Simulation summary

| Formula | Space group | Case | Functional | Remark | ΔE vs. I-4 order [meV atom⁻¹] |
|---|---|---|---|---|---|
| ordered HgSn0.5Si0.5P2 | Ama2 | - | DFT-PBEsol | - | 35.45 |
| Ag2InAsS4 | Aem2 | - | hybrid DFT (HSE06) | doubtful: it includes the strain energy of another functional's geometry | -55.69 |
| Ag2ZnCl4 | Fmm2 | - | DFT-PBEsol | - | 0.182 |
| Ag2CuNTe4 | P-421m | - | HSEsol | doubtful: it includes the strain energy of another functional's geometry | 3.644 |
| ordered ZnSe0.25S0.25Te0.5 | Aem2 | - | hybrid DFT (HSE06) | - | 0.951 |
| InGaAlTe4 | P-4 | 67% unlike-species pairs, P-4 ordering | DFT-PBEsol | doubtful | 14.94 |
| Hg2MgZnSe4 | Ama2 | - | DFT (LDA) | doubtful: it includes the strain energy of another functional's geometry | -0.060 |
| ordered Mg0.5Hg0.5SiAs2 | Aem2 | - | DFT (LDA) | doubtful: it includes the strain energy of another functional's geometry | 37.25 |